First-principles data

According to r2SCAN with half a core hole, an O atom (neighbours Zn at 1.98 Å (which has 4 O), Zn at 1.99 Å (5 O), In at 2.04 Å (4 O), Zn at 2.18 Å (4 O); 3.21 Å from the defect) at an O vacancy (charge +2; the missing O was bonded to 2 In and 1 Ga; nearest metals Ga at 1.9 Å, In at 2.4 Å, In at 2.6 Å, Ga at 3.5 Å and Ga at 3.5 Å) in amorphous InGaZnO4 generated with a cooling rate of 270 K/ps (1 eV broadening, energy scale calibrated to ZnO's measured peak) (remark: not checked against measurements; a learned potential made the glass) has an O K-edge absorption cross section at the 1st of 4 peaks of 1.04 Mb, a peak absorption cross section at the oxygen K edge (2nd peak out of 4) of 0.88 Mb, an O K-edge NEXAFS cross section at the 3rd of 4 maxima of 0.69 Mb and an O K-edge NEXAFS peak height (absolute cross section, 4th of 4 peaks) of 0.50 Mb.